First-principles data

Compound, Symmetry, System, Theory, Remark, Result
normal spinel Al₂MgO₄, -, substitutional vanadium on the Al site, DD-RSH-CAM, -, "distance from the V atom to its nearest neighbour, O (charge +2) 1.85 Å; displacement of the V atom from the lattice site (charge +2) 0.00 Å; distance from the V atom to its nearest neighbour, O (charge +1) 1.89 Å; displacement of the V atom from the lattice site (charge +1) 0.00 Å; distance from the V atom to its nearest neighbour, O (charge 0) 1.99 Å; displacement of the V atom from the lattice site (charge 0) 0.00 Å"
rhombohedral TiBaO₃, #160, substitutional vanadium on the Ti site, DFT-HSE06, -, "distance from the V atom to its nearest neighbour, O (charge +1) 1.71 Å; displacement of the V atom from the lattice site (charge +1) 0.04 Å; distance from the V atom to its nearest neighbour, O (charge 0) 1.73 Å; displacement of the V atom from the lattice site (charge 0) 0.03 Å; distance from the V atom to its nearest neighbour, O (charge -1) 1.95 Å; displacement of the V atom from the lattice site (charge -1) 0.10 Å"
cubic Sc₂O₃, -, "substitutional vanadium on the Sc site, at the 24d position, 6 × O at ⟨d⟩ = 2.12 Å", DD-RSH-CAM, this charge state isn't settled, "distance from the V atom to its nearest neighbour, O (charge -1) 2.15 Å; displacement of the V atom from the lattice site (charge -1) 0.01 Å; distance from the V atom to its nearest neighbour, O (charge -2) 2.09 Å; displacement of the V atom from the lattice site (charge -2) 0.23 Å; distance from the V atom to its nearest neighbour, O (charge -4) 2.03 Å; displacement of the V atom from the lattice site (charge -4) 0.59 Å"
YAG (Al₅Y₃O₁₂), #230, "substitutional vanadium on the Al site, Wyckoff 16a site, 6-fold coordinated by O, mean neighbour distance 1.92 Å", DD-RSH-CAM, -, "distance from the V atom to its nearest neighbour, O (charge +2) 1.85 Å; displacement of the V atom from the lattice site (charge +2) 0.00 Å; distance from the V atom to its nearest neighbour, O (charge +1) 1.92 Å; displacement of the V atom from the lattice site (charge +1) 0.00 Å; distance from the V atom to its nearest neighbour, O (charge 0) 2.00 Å; displacement of the V atom from the lattice site (charge 0) 0.00 Å"